[r2SCAN+D3(BJ)] triclinic C20H14F4O4 (P-1, triclinic), pressurized to 1 GPa (remark: without LO-TO splitting): highest-frequency Γ mode without LO–TO splitting = 3261 cm-1
[optB86b-vdW] Co2Fe5Pd3 (P2/m): net magnetization = 1.80 μB/atom
[HSE06] TaCoNiPt (F-43m) (remark: without LO-TO splitting): highest-frequency Γ mode without LO–TO splitting = 222 cm-1
[EAM (force field)] tetragonal Cu2FePd (I-4m2, tetragonal): elastic stiffness coefficient c44 = 66.12 GPa, Poisson's ratio ν_H in the Hill approximation = 0.383, aggregate compressional wave velocity V_P = 4.355 km/s, polycrystalline shear wave velocity = 1.895 km/s, θ_D from the mean sound velocity = 272.9 K
[TM] tetragonal AuNiSi2Zr (I-4m2, tetragonal): volume per atom = 15.0 Å3/atom
[PBEsol] trigonal NbO9Pb3TaZn (P3m1, trigonal): volume per atom = 13.3 Å3/atom
[r2SCAN+rVV10] AlB5N5As (P-6m2): hole effective mass (harmonic mean over directions) = 0.092 m_e, median energy of optical transitions = 3.731 eV
[revTPSS] ZrV2N (Cmmm): density of states within about 0.2 eV of the Fermi energy = 1.030 states/eV per atom, average v_F = 2.083 10⁵ m/s
[MS1] tetragonal Fe5Sn (P4/mmm, tetragonal): density of states within about 0.2 eV of the Fermi energy = 0.537 states/eV per atom, near-E_F spin polarization = -26.44 %, max. atomic spin moment m_s = 2.741 Bohr magnetons
[PBEsol] tetragonal BiMgSc (P4/nmm, tetragonal): ΔE_f = -0.43 eV atom⁻¹
[PBEsol] tetragonal Co2InMnN (P4/mmm, tetragonal): density of states within about 0.2 eV of the Fermi energy = 1.054 states/eV per atom, near-E_F spin polarization = -14.28 %, G_H = 73.41 GPa, aggregate Young's modulus Y (VRH) = 189.8 GPa, elastic stiffness coefficient c11 = 319.0 GPa, elastic stiffness coefficient c12 = 149.3 GPa
[PBEsol] orthorhombic As3In7P3Sb (Imm2, orthorhombic): bulk modulus K = 57 GPa
[HSE06+D3(BJ)] tetragonal As2OS2 (P4/nmm, tetragonal) (remark: without LO-TO splitting): highest-frequency Γ mode without LO–TO splitting = 558 cm-1
[PBEsol] tetragonal CCoHo (P4_2/mmc, tetragonal), pressurized to 5 GPa: net magnetization = 1.42 μB/atom
[mBJ] orthorhombic GePdS (Pca2_1, orthorhombic), -0.75% equibiaxial strain in (010): median energy of optical transitions = 2.516 eV
[optB88-vdW] cubic AlNbO6Pb2 (Fm-3m, cubic), +2.4% uniaxial deformation along [110]: hole effective mass (harmonic mean over directions) = 0.420 m_e
[HSE06] orthorhombic CdKSe4SnTl (I222, orthorhombic): theoretical minimum direct energy gap = 2.786 eV
[HSE06] monoclinic BiCa2NbO6 (C2/m, monoclinic), -1% uniaxial deformation along [010]: volume per atom = 13.8 Å3/atom
[HSE06] monoclinic Ga4Nb3O16Ta (C2, monoclinic), -3.6% [001] uniaxial strain, lateral dimensions fixed: theoretical band gap = 4.96 eV
[revTPSS] monoclinic ClO3RbU (P2_1/m, monoclinic): theoretical band gap = 1.88 eV
[HSE06+D3] triclinic C10H14MgN4O8 (P-1, triclinic), -1.5% equibiaxial strain in (001): theoretical minimum direct energy gap = 4.813 eV
[PBEsol+D3] tetragonal Cl4Cs2F2Pb (I4/mmm, tetragonal) (remark: doubtful): hole effective mass (harmonic mean over directions) = 1.232 m_e
[M11] trigonal Bi2CaO6 (P-31m, trigonal): theoretical band gap = 7.55 eV
[r2SCAN] hexagonal MoSn2 (P6_222, hexagonal): theoretical band gap = 0.00 eV